Computed values

We ran HSE06 ΔSCF on r²SCAN geometries on S on Zn's site in zinc-blende ZnS (space group F-43m) (charge +2, atom: S with 2 S at 1.99 to 2.13 Å, part of the defect) (remark: such values missed their lab check, which had only other elements) and found that its core-level S 2p binding-energy shift (relative to the perfect crystal) is 2.70 eV.